DFT results

formula & system & method & remark & result \\
\hline
F_i in a-InGaZnO4 (quench rate 270 K/ps) & fluoride site at q = -1, F–In bond lengths 2.12 and 2.21 Å, Fermi level at the CBM, referenced to ½F2 & HISS & a learned potential made the glass; not checked against measurements; one site in one model & E_f (q = -1) -3.92 eV \\
CCHCHC(C)CC on the (211) surface of iridium & - & RPBE//rev-vdW-DF2 & the same calculation in rev-vdW-DF2 missed its lab check & formation energy relative to CH4(g) and H2(g) 10.08 eV \\